Computed values

| formula | symmetry | system | functional | work function [eV] |
|---|---|---|---|---|
| BaGa2IrPt | #129 | (100) face, thickness t = 6.6 Å | optB88-vdW | 3.33 |
| B2Ni5Zr | #71 | (100) face, thickness t = 6.7 Å | HSE03 | 4.35 |
| CTa2 | #162 | (10-10) face, thickness t = 10.9 Å | HSE | 3.65 |
| FN2Sr2 | #15 | (010) face, thickness t = 6.3 Å | GGA-PBEsol | 2.17 |